DFT results

Task: estimate the r²SCAN+rVV10 result for monoclinic CsCrBr₃ (C2/c).
Answer: magnetic moment 0.00 μB per atom